{"compound": "Fe2Co3Pt5", "space_group": "P4/mmm", "system": "Ir substituting for Pt (site 1 of 3), 20% Ir", "method": "DFT-PBEsol", "a-axis length [Å]": 2.660, "unit-cell parameter c [Å]": 18.24, "mean dopant–neighbour distance over the 12 closest atoms [Å]": 2.580, "relative variation of the volume per atom [%]": -1.847}